Simulation summary

r2SCAN meta-GGA gives Li2CaPaSe4 in I-4m2 an electron occupation of the 6d subshell per protactinium atom of 2.5, an electron occupation of the 5f subshell per protactinium atom of 1.9, a protactinium 5f band centre (filled states only, valence band top at zero) of -1.02 eV, an electron occupation of the 4p subshell per selenium atom of 4.9 and a selenium 4p band centre (filled states only, valence band top at zero) of -2.95 eV. r²SCAN+U gives NaHf2VF11 in C2/m an electron occupation of the 5d subshell per hafnium atom of 1.4, a hafnium 5d band centre (filled states only, valence band top at zero) of -7.57 eV, an electron occupation of the 3d subshell per vanadium atom of 3.4, a vanadium 3d band centre (filled states only, valence band top at zero) of -0.60 eV, an electron occupation of the 2p subshell per fluorine atom of 5.6 and a fluorine 2p band centre (filled states only, valence band top at zero) of -6.43 eV. r2SCAN meta-GGA predicts that Sc3Ni4Si4 in Immm has an electron occupation of the 3d subshell per scandium atom of 2.0, a band center ε_3d − E_F of occupied Sc states of -2.35 eV, an electron occupation of the 3d subshell per nickel atom of 8.9, a band center ε_3d − E_F of occupied Ni states of -2.33 eV, an electron occupation of the 3p subshell per silicon atom of 3.2 and a band center ε_3p − E_F of occupied Si states of -3.39 eV. r2SCAN meta-GGA gives YMg2Pt9 in R-3m an electron occupation of the 4d subshell per yttrium atom of 1.9, a band center ε_4d − E_F of occupied Y states of -3.25 eV, an electron occupation of the 5d subshell per platinum atom of 9.0 and a band center ε_5d − E_F of occupied Pt states of -3.49 eV. r2SCAN meta-GGA gives FeNiSn4 in P4/mcc an electron occupation of the 5p subshell per tin atom of 2.6 and a band center ε_5p − E_F of occupied Sn states of -3.94 eV. r²SCAN+rVV10 predicts that RaPb3Cl8 in Pm-3m has an electron occupation of the 6s subshell per lead atom of 2.0, a lead 6s band centre (filled states only, valence band top at zero) of -5.76 eV, an electron occupation of the 6p subshell per lead atom of 1.2, an electron occupation of the 3p subshell per chlorine atom of 5.6 and a chlorine 3p band centre (filled states only, valence band top at zero) of -1.36 eV. r2SCAN meta-GGA gives K6SnF12 in R-3 an electron occupation of the 3p subshell per potassium atom of 6.0, a band center ε_3p − E_F of occupied K states of -10.47 eV, an electron occupation of the 5s subshell per tin atom of 0.5, a band center ε_5s − E_F of occupied Sn states of -6.92 eV, an electron occupation of the 5p subshell per tin atom of 0.7 and a band center ε_5p − E_F of occupied Sn states of -4.68 eV. r²SCAN+rVV10 gives C10H10F4N3NbO in Cc an electron occupation of the 2p subshell per nitrogen atom of 3.5, a nitrogen 2p band centre (filled states only, valence band top at zero) of -5.54 eV, an electron occupation of the 1s subshell per hydrogen atom of 0.6, a hydrogen 1s band centre (filled states only, valence band top at zero) of -6.34 eV, an electron occupation of the 2p subshell per fluorine atom of 5.5 and a fluorine 2p band centre (filled states only, valence band top at zero) of -4.21 eV. r2SCAN meta-GGA predicts that Na3BiO3 in I-43m has an electron occupation of the 6s subshell per bismuth atom of 1.4, a bismuth 6s band centre (filled states only, valence band top at zero) of -8.15 eV, an electron occupation of the 6p subshell per bismuth atom of 1.8, a bismuth 6p band centre (filled states only, valence band top at zero) of -2.64 eV, an electron occupation of the 2p subshell per oxygen atom of 5.2 and an oxygen 2p band centre (filled states only, valence band top at zero) of -1.36 eV. r²SCAN+rVV10 gives Tl2CaUSe4 in P2/m an electron occupation of the 6s subshell per thallium atom of 1.9, a thallium 6s band centre (filled states only, valence band top at zero) of -4.91 eV, an electron occupation of the 6p subshell per thallium atom of 0.9, an electron occupation of the 6d subshell per uranium atom of 2.4, an electron occupation of the 5f subshell per uranium atom of 2.9 and a uranium 5f band centre (filled states only, valence band top at zero) of -0.87 eV. r2SCAN meta-GGA gives LaMg4Pt in Pmma an electron occupation of the 5d subshell per lanthanum atom of 2.8, a band center ε_5d − E_F of occupied La states of -1.45 eV, an electron occupation of the 4f subshell per lanthanum atom of 0.1, a band center ε_4f − E_F of occupied La states of -1.31 eV, an electron occupation of the 5d subshell per platinum atom of 9.4 and a band center ε_5d − E_F of occupied Pt states of -3.53 eV. r²SCAN+U+rVV10 gives RbK2TiCl6 in P1 an electron occupation of the 3p subshell per chlorine atom of 5.6 and a chlorine 3p band centre (filled states only, valence band top at zero) of -2.82 eV. r2SCAN meta-GGA predicts that LaAu2InGe in P4/nmm has an electron occupation of the 4p subshell per germanium atom of 3.1 and a band center ε_4p − E_F of occupied Ge states of -3.31 eV. r2SCAN meta-GGA gives SrZr(AsO4)2 in P-3m1 an electron occupation of the 4d subshell per zirconium atom of 1.7, a zirconium 4d band centre (filled states only, valence band top at zero) of -3.85 eV, an electron occupation of the 4s subshell per arsenic atom of 0.5, an arsenic 4s band centre (filled states only, valence band top at zero) of -8.38 eV, an electron occupation of the 4p subshell per arsenic atom of 1.1 and an arsenic 4p band centre (filled states only, valence band top at zero) of -4.63 eV. r2SCAN meta-GGA predicts that LiCeGe2 in Pnma has an electron occupation of the 4p subshell per germanium atom of 3.0 and a band center ε_4p − E_F of occupied Ge states of -2.77 eV. r2SCAN meta-GGA gives La2NCl3 in Ibam an electron occupation of the 3p subshell per chlorine atom of 5.4 and a chlorine 3p band centre (filled states only, valence band top at zero) of -2.80 eV. r2SCAN meta-GGA predicts that Zr3Cu2Ga4 in C2/m has an electron occupation of the 4p subshell per gallium atom of 2.5 and a band center ε_4p − E_F of occupied Ga states of -2.83 eV. r²SCAN+rVV10 gives AgAlTeSe in Cc an electron occupation of the 4d subshell per silver atom of 9.9, a silver 4d band centre (filled states only, valence band top at zero) of -3.40 eV, an electron occupation of the 3p subshell per aluminum atom of 1.7, an electron occupation of the 5s subshell per tellurium atom of 1.7, a tellurium 5s band centre (filled states only, valence band top at zero) of -11.14 eV and an electron occupation of the 5p subshell per tellurium atom of 4.6. r2SCAN meta-GGA predicts that Ba2Zn5Ge3 in Ibam has an electron occupation of the 5p subshell per barium atom of 6.0, a band center ε_5p − E_F of occupied Ba states of -13.49 eV, an electron occupation of the 3d subshell per zinc atom of 10, a band center ε_3d − E_F of occupied Zn states of -7.47 eV, an electron occupation of the 4s subshell per germanium atom of 1.7 and a band center ε_4s − E_F of occupied Ge states of -8.35 eV. r2SCAN meta-GGA predicts that TaWCrMn in F-43m has an electron occupation of the 3d subshell per manganese atom of 5.9 and a band center ε_3d − E_F of occupied Mn states of -2.21 eV. r2SCAN meta-GGA predicts that Zr2Al3C4 in P63/mmc has an electron occupation of the 4d subshell per zirconium atom of 2.8, an electron occupation of the 3p subshell per aluminum atom of 1.5, an electron occupation of the 2p subshell per carbon atom of 3.7 and a band center ε_2p − E_F of occupied C states of -3.72 eV. r2SCAN meta-GGA gives Ca2Pt2In in Immm an electron occupation of the 5d subshell per platinum atom of 9.3, a band center ε_5d − E_F of occupied Pt states of -3.20 eV, an electron occupation of the 5s subshell per indium atom of 1.5, a band center ε_5s − E_F of occupied In states of -5.93 eV, an electron occupation of the 5p subshell per indium atom of 2.6 and a band center ε_5p − E_F of occupied In states of -2.83 eV. r2SCAN meta-GGA predicts that RbGdTe2O8 in C2/c has an electron occupation of the 5s subshell per tellurium atom of 0.7, a tellurium 5s band centre (filled states only, valence band top at zero) of -9.41 eV, an electron occupation of the 5p subshell per tellurium atom of 1.3, a tellurium 5p band centre (filled states only, valence band top at zero) of -5.19 eV, an electron occupation of the 2p subshell per oxygen atom of 5.0 and an oxygen 2p band centre (filled states only, valence band top at zero) of -2.11 eV. r2SCAN meta-GGA gives Nb3NiAl3Si2 in P-62m an electron occupation of the 4d subshell per niobium atom of 4.6, a band center ε_4d − E_F of occupied Nb states of -2.62 eV, an electron occupation of the 3d subshell per nickel atom of 8.9, a band center ε_3d − E_F of occupied Ni states of -2.77 eV, an electron occupation of the 3p subshell per aluminum atom of 2.2 and a band center ε_3p − E_F of occupied Al states of -4.38 eV. r²SCAN+rVV10 gives C14H8Cl4N2OS in P-1 an electron occupation of the 2p subshell per carbon atom of 2.6, a carbon 2p band centre (filled states only, valence band top at zero) of -5.29 eV, an electron occupation of the 1s subshell per hydrogen atom of 0.6, a hydrogen 1s band centre (filled states only, valence band top at zero) of -6.43 eV, an electron occupation of the 2p subshell per oxygen atom of 4.6 and an oxygen 2p band centre (filled states only, valence band top at zero) of -3.88 eV. r2SCAN meta-GGA predicts that MnFe in P4/mmm has an electron occupation of the 3d subshell per manganese atom of 5.6, a band center ε_3d − E_F of occupied Mn states of -3.21 eV, an electron occupation of the 3d subshell per iron atom of 6.8 and a band center ε_3d − E_F of occupied Fe states of -2.64 eV. r2SCAN meta-GGA gives calcium squarate (CaC4O4) in I41/amd an electron occupation of the 2p subshell per carbon atom of 2.3, a carbon 2p band centre (filled states only, valence band top at zero) of -4.40 eV, an electron occupation of the 2p subshell per oxygen atom of 4.8 and an oxygen 2p band centre (filled states only, valence band top at zero) of -2.53 eV. r²SCAN+rVV10 gives Ca3P2 in C2/m an electron occupation of the 3p subshell per phosphorus atom of 5.0 and a phosphorus 3p band centre (filled states only, valence band top at zero) of -0.93 eV. r2SCAN meta-GGA gives LaScCu2Ga2 in P-3m1 an electron occupation of the 5d subshell per lanthanum atom of 2.0, a band center ε_5d − E_F of occupied La states of -1.92 eV, an electron occupation of the 4f subshell per lanthanum atom of 0.1, a band center ε_4f − E_F of occupied La states of -1.34 eV, an electron occupation of the 3d subshell per scandium atom of 1.9 and a band center ε_3d − E_F of occupied Sc states of -2.04 eV. r2SCAN meta-GGA gives Ti5Zn2Sn in I4/mmm an electron occupation of the 5p subshell per tin atom of 3.3 and a band center ε_5p − E_F of occupied Sn states of -3.19 eV. r²SCAN+rVV10 predicts that ZnAu2GeTe4 in I-42m has an electron occupation of the 4p subshell per germanium atom of 2.4, an electron occupation of the 5s subshell per tellurium atom of 1.8, a band center ε_5s − E_F of occupied Te states of -12.03 eV, an electron occupation of the 5p subshell per tellurium atom of 4.5 and a band center ε_5p − E_F of occupied Te states of -3.53 eV. r2SCAN meta-GGA gives Y2AgAl in P4/mmm an electron occupation of the 4d subshell per yttrium atom of 2.1, a band center ε_4d − E_F of occupied Y states of -1.95 eV, an electron occupation of the 4d subshell per silver atom of 9.7, a band center ε_4d − E_F of occupied Ag states of -5.14 eV, an electron occupation of the 3p subshell per aluminum atom of 2.5 and a band center ε_3p − E_F of occupied Al states of -1.87 eV.